hexagonal ordered Cs0.5K0.5O in #189 | r²SCAN+rVV10 | calculated band gap 2.77 eV